Computed values

Calculations on Na diffusing by the vacancy mechanism in hexagonal Ti3SiC2 [P63/mmc] (substitutional on the Si site, paired with V_Si) with DFT (r2SCAN) (remark: not checked against measurements; activation energies built on it missed their lab check) yield a migration barrier (within the (001) plane) of 0.84 eV and a top of the highest hop in which the guest moves (above the lowest guest-vacancy pair) of 0.80 eV.
With DFT (r2SCAN), we obtain for migration of the Ga interstitial in hexagonal MoP [P-6m2] (remark: not checked against measurements) a migration barrier (within the (001) plane) of 0.93 eV, a migration barrier (in all three dimensions) of 1.08 eV and a solution energy at the highest saddle (against bulk Ga) of 6.36 eV.
With optB86b-vdW on r2SCAN geometries, we obtain for Ag diffusing by the vacancy mechanism in hexagonal NbSi2 [P6222] (substitutional on the Nb site, paired with V_Nb) (remark: not checked against measurements; an upper bound; activation energies built on it missed their lab check) a migration barrier (in all three dimensions) of 4.60 eV and a top of the highest hop in which the guest moves (above the lowest guest-vacancy pair) of 3.32 eV.
Calculations on Cd migration by the vacancy mechanism in RhAl [Pm-3m] (on Rh's site, paired with a vacancy of Rh) with PBEsol on r2SCAN geometries (remark: not checked against measurements; an upper bound; activation energies built on it missed their lab check) yield a migration barrier (in all three dimensions) of 3.49 eV and a top of the highest hop in which the guest moves (above the lowest guest-vacancy pair) of 1.35 eV.
With RPBE on r2SCAN geometries, we obtain for Sb diffusing by the vacancy mechanism in cubic TiRu [Pm-3m] (substitutional on the Ru site, paired with V_Ru) (remark: not checked against measurements; a structure wasn't relaxed in its final electronic state; an upper bound; activation energies built on it missed their lab check) a migration barrier (in all three dimensions) of 3.97 eV and a top of the highest hop in which the guest moves (above the lowest guest-vacancy pair) of 1.38 eV.
Calculations on migration of the Pd interstitial in hexagonal TaN [P-62m] with optB86b-vdW on r2SCAN geometries (remark: not checked against measurements) yield a migration barrier (along [001]) of 3.01 eV, a upper bound on the migration barrier (in all three dimensions) of 3.26 eV, an energy of the true interstitial above the lowest form, where it takes a host atom's site of 1.35 eV and a migration barrier as a true interstitial, never resting on a host atom's site of 1.66 eV.
With optB86b-vdW on r2SCAN geometries, we obtain for Cd diffusing by the vacancy mechanism in trigonal V2N [P-31m] (on the V sublattice, in a pair with one V vacancy) (remark: not checked against measurements; activation energies built on it missed their lab check) a migration barrier (in all three dimensions) of 2.89 eV and a top of the highest hop in which the guest moves (above the lowest guest-vacancy pair) of 1.20 eV.
With DFT (PBEsol), we obtain for diffusion of the pair of substitutional Ti and a vacancy on Si sites along the (112)[1-10] symmetric tilt grain boundary in C11b WSi2 (remark: not checked against measurements) a migration barrier (along [11-1]) of 4.32 eV.
Calculations on Mo diffusing by the vacancy mechanism in cubic W [Pm-3n] (substitutional on the W site, paired with V_W) with RPBE on r2SCAN geometries (remark: not checked against measurements) yield a migration barrier (along [100]) of 2.73 eV, a upper bound on the migration barrier (in all three dimensions) of 2.81 eV, a top of the highest hop in which the guest moves (above the lowest guest-vacancy pair) of 1.73 eV and a solute-vacancy binding energy (positive if they attract) of 0.00 eV.
With optB86b-vdW on r2SCAN geometries, we obtain for Si diffusing by the vacancy mechanism in cubic AlIr [Pm-3m] (substitutional on the Ir site, paired with V_Ir) (remark: not checked against measurements; an upper bound; activation energies built on it missed their lab check) a migration barrier (in all three dimensions) of 3.65 eV and a top of the highest hop in which the guest moves (above the lowest guest-vacancy pair) of 0.81 eV.
With RPBE, we obtain for diffusion of the pair of substitutional S and a vacancy on Ni sites along the (110) twin boundary in MnP-type NiSi (remark: not checked against measurements) a migration barrier (along [001]) of 2.08 eV, a migration barrier (along [1-10]) of 2.08 eV, a migration barrier in the easiest direction minus the bulk's of 0.24 eV and a migration barrier in the easiest direction minus the bulk's, plus the segregation energy of -0.58 eV.
With RPBE, we obtain for diffusion of the pair of substitutional Ge and a vacancy on Al sites along the coincidence interface of Al3Sc(111) with O-terminated α-quartz SiO2(0001) (3:4 supercell match, relative rotation 30°, with the strain (1.7% and 1.7%) applied to SiO2) (remark: the same calculation in r2SCAN missed its lab check; an idealized interface; a lower structure may exist) a migration barrier (along [10-1]) of 2.37 eV, a migration barrier (along [-12-1]) of 2.37 eV, a migration barrier in the easiest direction minus the bulk's of 1.32 eV and a migration barrier in the easiest direction minus the bulk's, plus the segregation energy of -0.85 eV.
With DFT (r2SCAN), we obtain for Co diffusing by the vacancy mechanism in orthorhombic TiSi2 [Cmcm] (on the Si site, paired with a V_Si, axes a < c < b) (remark: not checked against measurements; activation energies built on it missed their lab check) a migration barrier (within the (010) plane) of 1.01 eV, a upper bound on the migration barrier (in all three dimensions) of 2.17 eV and a top of the highest hop in which the guest moves (above the lowest guest-vacancy pair) of 1.01 eV.
With RPBE, we obtain for diffusion of the pair of substitutional Cu and a vacancy on Ni sites along the coincidence interface of NiAl(110) with Si-terminated 3C-SiC(111) (10:14 supercell match, relative rotation 10.9°, with the strain (1.4% and -0.6%) applied to SiC) (remark: the same calculation in r2SCAN missed its lab check; an idealized interface; a path might leave an antisite behind) a migration barrier (along [1-10]) of 2.59 eV, a migration barrier in the easiest direction minus the bulk's of 0.19 eV and a migration barrier in the easiest direction minus the bulk's, plus the segregation energy of -0.22 eV.
Calculations on Ni diffusing by the vacancy mechanism in cubic HfC [Fm-3m] (substitutional on the C site, paired with V_C) with HSE06 on r2SCAN geometries (remark: not checked against measurements; a hybrid on so coarse a k-mesh is unreliable in a metal; activation energies built on it missed their lab check) yield a migration barrier (in all three dimensions) of 3.14 eV.